When monoclinic Ga₂AlBAs₄ in Pm (-1.5% [100] uniaxial strain) is calculated with GFN1-xTB (tight binding), the ΔE vs. the undeformed cell is 1.108 meV atom⁻¹ and the σ_uniaxial (tensile > 0) is -1.149 GPa.
We ran PET-OMAD-S (machine-learned potential) on famatinite (Cu₃SbS₄) (under biaxial strain of +1% in the (001) plane) and found that its ΔE vs. the undeformed cell is 0.672 meV atom⁻¹ and its avg. in-plane stress (+ = tension) is 0.580 GPa.
When monoclinic MnFe₂PdNi₂ in Cm (under biaxial strain of +1.2% in the (001) plane) is calculated with SevenNet-l3i5 (machine-learned potential), the ΔE vs. the undeformed cell is 2.181 meV atom⁻¹ and the avg. in-plane stress (+ = tension) is 2.278 GPa.
We ran rev-vdW-DF2 on rhombohedral Ge₂BiSb₃Te₈ in R3m (under biaxial strain of +1.5% in the (0001) plane) and found that its ΔE vs. the undeformed cell is 2.902 meV atom⁻¹ and its avg. in-plane stress (+ = tension) is 0.989 GPa.
When orthorhombic Fe₅Co₂Pd₂Ni in Amm2 (-2% [100] uniaxial strain) is calculated with EAM (force field) (remark: doubtful: it relaxed to a cell whose proportions differ from the given one's by over 8%), the ΔE vs. the undeformed cell is 0.952 meV atom⁻¹ and the σ_uniaxial (tensile > 0) is -1.290 GPa.
When cubic cesium hexaiodostannate (Cs₂SnI₆) in Fm3̄m ([111] axis strained by +2%, remaining dimensions unchanged) is calculated with WC, the ΔE vs. the undeformed cell is 1.599 meV atom⁻¹ and the σ_uniaxial (tensile > 0) is 0.590 GPa.
When a two-dimensional (2D) nanosheet of MoSeTe (isotropic in-plane strain of +4.8%) is calculated with DFT (LDA), the ΔE vs. the undeformed cell is 56.45 meV atom⁻¹ and the average in-plane stress σ2D (+ tensile, − compressive) is 5.173 N/m.
When orthorhombic YBi₂ in Cmce (under +1.8% shear between [001] and [100]) is calculated with PET-MAD-S 1.6 (machine-learned potential), the ΔE vs. the undeformed cell is 0.504 meV atom⁻¹ and the shear component of the stress tensor is 0.294 GPa.